With r2SCAN+U, we obtain for CrNbO4 (chromium niobate) (No. 13) an electron density of states mass of 1.7 m_e, an effective density of conduction states at 300 K of 5.6e+19 per cm³, a distance to the next conduction band of its spin of 0.07 eV, a hole mass of 5.4 m_e, a hole density of states mass of 4.8 m_e and an effective density of valence states at 300 K of 2.6e+20 per cm³. With r2SCAN+rVV10, we obtain for Ba2AgO2Cl (No. 166) an electron density of states mass of 3.0 m_e, an effective density of conduction states at 300 K of 1.3e+20 per cm³, a distance to the next conduction band of 1.52 eV, a hole mass of 6.8 m_e, a hole density of states mass of 17 m_e and an effective density of valence states at 300 K of 1.7e+21 per cm³. Calculations on K7TaAs4 (No. 31) with r2SCAN+rVV10 yield an electron density of states mass of 2.1 m_e, an effective density of conduction states at 300 K of 7.5e+19 per cm³, a distance to the next conduction band of 0.10 eV, a hole mass of 5.6 m_e, a hole density of states mass of 8.2 m_e and an effective density of valence states at 300 K of 5.9e+20 per cm³. With r2SCAN meta-GGA, we obtain for Na3As (sodium arsenide) (No. 185) an electron density of states mass of 0.10 m_e, an effective density of conduction states at 300 K of 8.2e+17 per cm³, a distance to the next conduction band of 1.20 eV, a hole mass of 1.8 m_e, a hole density of states mass of 3.9 m_e and an effective density of valence states at 300 K of 1.9e+20 per cm³. With r2SCAN+rVV10, we obtain for beta-TeI (C2/m) an electron density of states mass of 0.72 m_e, an effective density of conduction states at 300 K of 1.5e+19 per cm³, a distance to the next conduction band of 0.06 eV, a hole mass of 1.3 m_e, a hole density of states mass of 2.4 m_e and an effective density of valence states at 300 K of 9.5e+19 per cm³. With r2SCAN meta-GGA, we obtain for BaCr2S4 (No. 59) an electron density of states mass of 5.3 m_e, an effective density of conduction states at 300 K of 3e+20 per cm³, a distance to the next conduction band of its spin of 0.00 eV, a hole mass of 7.9 m_e, a hole density of states mass of 12 m_e and an effective density of valence states at 300 K of 1.1e+21 per cm³. Calculations on CaYAgSe3 (No. 11) with r2SCAN+rVV10 yield an electron density of states mass of 0.54 m_e, an effective density of conduction states at 300 K of 9.9e+18 per cm³, a distance to the next conduction band of 0.38 eV, a hole mass of 0.76 m_e, a hole density of states mass of 1.6 m_e and an effective density of valence states at 300 K of 5e+19 per cm³. With r2SCAN+rVV10, we obtain for GdTa6Cl18 (R-3) an electron density of states mass of 9.5 m_e, an effective density of conduction states at 300 K of 7.3e+20 per cm³, a distance to the next conduction band of its spin of 1.02 eV, a distance to the conduction bottom of the other spin of 1.19 eV, a hole mass of 13 m_e and a hole density of states mass of 3.9 m_e. Calculations on CdC2O2N2H6I2 (P-1) with r2SCAN+rVV10 yield an electron density of states mass of 2.8 m_e, an effective density of conduction states at 300 K of 1.2e+20 per cm³, a distance to the next conduction band of 0.48 eV, a hole mass of 0.92 m_e, a hole density of states mass of 5.5 m_e and an effective density of valence states at 300 K of 3.2e+20 per cm³. With r2SCAN meta-GGA, we obtain for Na5BrCl4 (No. 166) an electron density of states mass of 0.39 m_e, an effective density of conduction states at 300 K of 6.2e+18 per cm³, a distance to the next conduction band of 0.61 eV, a hole mass of 2.4 m_e, a hole density of states mass of 4.1 m_e and an effective density of valence states at 300 K of 2.1e+20 per cm³. Calculations on K2SrNpBr8 (No. 10) with r2SCAN+rVV10 yield an electron density of states mass of 8.0 m_e, an effective density of conduction states at 300 K of 5.6e+20 per cm³, a distance to the next conduction band of its spin of 0.00 eV, a distance to the conduction bottom of the other spin of 0.63 eV, a hole mass of 21 m_e and a hole density of states mass of 10 m_e. With r2SCAN meta-GGA, we obtain for cubic indium oxide an electron density of states mass of 0.21 m_e, an effective density of conduction states at 300 K of 2.3e+18 per cm³, a distance to the next conduction band of 4.11 eV, a hole mass of 5.5 m_e, a hole density of states mass of 15 m_e and an effective density of valence states at 300 K of 1.4e+21 per cm³. With r2SCAN meta-GGA, we obtain for BaZn(SeO4)2 (R-3) an electron density of states mass of 0.51 m_e, an effective density of conduction states at 300 K of 9.1e+18 per cm³, a distance to the next conduction band of 1.31 eV, a hole mass of 5.1 m_e, a hole density of states mass of 13 m_e and an effective density of valence states at 300 K of 1.2e+21 per cm³. With r2SCAN+rVV10, we obtain for Li4HgSb2 (R-3m) an electron density of states mass of 1.4 m_e, an effective density of conduction states at 300 K of 4.4e+19 per cm³, a distance to the next conduction band of 1.05 eV, a hole mass of 0.55 m_e, a hole density of states mass of 1.1 m_e and an effective density of valence states at 300 K of 3e+19 per cm³. Calculations on LiPb2InO6 (R3) with r2SCAN meta-GGA yield an electron density of states mass of 0.26 m_e, an effective density of conduction states at 300 K of 3.4e+18 per cm³, a distance to the next conduction band of 3.49 eV, a hole mass of 4.3 m_e, a hole density of states mass of 14 m_e and an effective density of valence states at 300 K of 1.3e+21 per cm³. Calculations on C10H10Br4Cl2N2O2U (No. 2) with r2SCAN+rVV10 yield an electron density of states mass of 27 m_e, an effective density of conduction states at 300 K of 3.6e+21 per cm³, a distance to the next conduction band of 0.13 eV, a hole mass of 12 m_e, a hole density of states mass of 9.9 m_e and an effective density of valence states at 300 K of 7.8e+20 per cm³. With r2SCAN meta-GGA, we obtain for K2Na3AuO4 (No. 12) an electron density of states mass of 0.57 m_e, an effective density of conduction states at 300 K of 1.1e+19 per cm³, a distance to the next conduction band of 0.62 eV, a hole mass of 3.0 m_e, a hole density of states mass of 4.0 m_e and an effective density of valence states at 300 K of 2e+20 per cm³. Calculations on Tl3IBrF (No. 11) with r2SCAN+rVV10 yield an electron density of states mass of 1.4 m_e, an effective density of conduction states at 300 K of 4.2e+19 per cm³, a distance to the next conduction band of 0.09 eV, a hole mass of 0.93 m_e, a hole density of states mass of 2.4 m_e and an effective density of valence states at 300 K of 9.5e+19 per cm³. With r2SCAN meta-GGA, we obtain for PbGaNpO5 (No. 15) an electron density of states mass of 6.0 m_e, an effective density of conduction states at 300 K of 3.7e+20 per cm³, a distance to the next conduction band of its spin of 0.01 eV, a distance to the conduction bottom of the other spin of 0.60 eV, a hole mass of 8.6 m_e and a hole density of states mass of 5.3 m_e. Calculations on (NH3OH)C3H2O2N9 (No. 1) with r2SCAN+rVV10 yield an electron density of states mass of 7.3 m_e, an effective density of conduction states at 300 K of 5e+20 per cm³, a distance to the next conduction band of 1.52 eV, a hole mass of 2.2 m_e, a hole density of states mass of 2.4 m_e and an effective density of valence states at 300 K of 9.3e+19 per cm³. With r2SCAN meta-GGA, we obtain for cryolite-type sodium hexafluoroscandate an electron density of states mass of 32 m_e, an effective density of conduction states at 300 K of 4.6e+21 per cm³, a distance to the next conduction band of 0.00 eV, a hole mass of 49 m_e, a hole density of states mass of 44 m_e and an effective density of valence states at 300 K of 7.3e+21 per cm³. With r2SCAN+rVV10, we obtain for ScPuBr5 (No. 11) an electron density of states mass of 3.2 m_e, an effective density of conduction states at 300 K of 1.5e+20 per cm³, a distance to the next conduction band of its spin of 0.03 eV, a distance to the conduction bottom of the other spin of 0.39 eV, a hole mass of 5.0 m_e and a hole density of states mass of 3.1 m_e. Calculations on CeAcPa2O8 (No. 119) with r2SCAN meta-GGA yield an electron density of states mass of 9.4 m_e, an effective density of conduction states at 300 K of 7.2e+20 per cm³, a distance to the next conduction band of its spin of 0.05 eV, a distance to the conduction bottom of the other spin of 0.02 eV, a hole mass of 18 m_e and a hole density of states mass of 12 m_e. With r2SCAN+U, we obtain for In3UI2Br6 (C2/m) an electron density of states mass of 1.8 m_e, an effective density of conduction states at 300 K of 6e+19 per cm³, a distance to the next conduction band of its spin of 0.21 eV, a hole mass of 33 m_e, a hole density of states mass of 13 m_e and an effective density of valence states at 300 K of 1.1e+21 per cm³. With r2SCAN meta-GGA, we obtain for Cs2Pt(CO3)2 (C2/m) an electron density of states mass of 5.4 m_e, an effective density of conduction states at 300 K of 3.2e+20 per cm³, a distance to the next conduction band of 2.91 eV, a hole mass of 3.3 m_e, a hole density of states mass of 12 m_e and an effective density of valence states at 300 K of 9.9e+20 per cm³. With r2SCAN+rVV10, we obtain for CsZnPuSe3 (No. 63) an electron density of states mass of 4.4 m_e, an effective density of conduction states at 300 K of 2.3e+20 per cm³, a distance to the next conduction band of its spin of 0.06 eV, a distance to the conduction bottom of the other spin of 1.04 eV, a hole mass of 1.1 m_e and a hole density of states mass of 1.5 m_e. With r2SCAN+rVV10, we obtain for AuHI (No. 69) an electron density of states mass of 0.57 m_e, an effective density of conduction states at 300 K of 1.1e+19 per cm³, a distance to the next conduction band of 0.10 eV, a hole mass of 0.55 m_e, a hole density of states mass of 1.5 m_e and an effective density of valence states at 300 K of 4.5e+19 per cm³. Calculations on Na2MgUS4 (No. 10) with r2SCAN meta-GGA yield an electron density of states mass of 2.4 m_e, an effective density of conduction states at 300 K of 9.3e+19 per cm³, a distance to the next conduction band of its spin of 0.17 eV, a distance to the conduction bottom of the other spin of 0.86 eV, a hole mass of 1.9 m_e and a hole density of states mass of 5.3 m_e. With r2SCAN+rVV10, we obtain for C16H16CuN2O5 (P-1) an electron density of states mass of 18 m_e, an effective density of conduction states at 300 K of 2e+21 per cm³, a distance to the next conduction band of its spin of 0.41 eV, a hole density of states mass of 15 m_e, an effective density of valence states at 300 K of 1.4e+21 per cm³ and a distance to the next valence band of its spin of 0.13 eV. Calculations on UP2S7 (No. 70) with r2SCAN+rVV10 yield an electron density of states mass of 9.6 m_e, an effective density of conduction states at 300 K of 7.5e+20 per cm³, a distance to the next conduction band of its spin of 0.00 eV, a distance to the conduction bottom of the other spin of 0.88 eV, a hole mass of 3.8 m_e and a hole density of states mass of 1.8 m_e. Calculations on RbKNaH3 (No. 11) with r2SCAN meta-GGA yield an electron density of states mass of 0.62 m_e, an effective density of conduction states at 300 K of 1.2e+19 per cm³, a distance to the next conduction band of 0.12 eV, a hole mass of 4.1 m_e, a hole density of states mass of 4.9 m_e and an effective density of valence states at 300 K of 2.7e+20 per cm³. With r2SCAN meta-GGA, we obtain for double perovskite Cs2AgInF6 (No. 225) an electron density of states mass of 0.45 m_e, an effective density of conduction states at 300 K of 7.6e+18 per cm³, a distance to the next conduction band of 3.52 eV, a hole mass of 2.6 m_e, a hole density of states mass of 12 m_e and an effective density of valence states at 300 K of 1e+21 per cm³.